{"compound": "niobium(III) nitride (NbN)", "space_group": "Fm3̄m", "system": "(110) equi-biaxial tensile straining with free Poisson relaxation perpendicular to the plane", "method": "DFT (PBEsol)", "remark": "in r2SCAN the structure is unstable, or nearly so, even before it's strained", "average biaxial true stress at 24% equibiaxial strain [GPa]": 58.6, "average biaxial true stress at 26% equibiaxial strain [GPa]": 59.1, "average biaxial true stress at 28% equibiaxial strain [GPa]": 59.0, "average biaxial true stress at 30% equibiaxial strain [GPa]": 58.7, "average biaxial true stress at 32% equibiaxial strain [GPa]": 57.9}
{"compound": "NbAl3", "space_group": "I4/mmm", "system": "D022 structure, in biaxial tension in (100), equal strains in the plane, free along its normal", "method": "DFT (r2SCAN)", "remark": "past the first instability in r2SCAN", "average biaxial true stress at 10% equibiaxial strain [GPa]": 17.3, "average biaxial true stress at 11% equibiaxial strain [GPa]": 17.8, "average biaxial true stress at 12% equibiaxial strain [GPa]": 17.5, "average biaxial true stress at 14% equibiaxial strain [GPa]": 5.95}
{"compound": "BAs", "space_group": "F-43m", "system": "in biaxial tension in (100), equal strains in the plane, free along its normal", "method": "DFT (PBEsol)", "average biaxial true stress at 0.8% equibiaxial strain [GPa]": 2.44, "average biaxial true stress at 2% equibiaxial strain [GPa]": 5.80, "average biaxial true stress at 4% equibiaxial strain [GPa]": 10.8, "average biaxial true stress at 6% equibiaxial strain [GPa]": 15.0, "average biaxial true stress at 8% equibiaxial strain [GPa]": 18.4, "average biaxial true stress at 10% equibiaxial strain [GPa]": 21.2}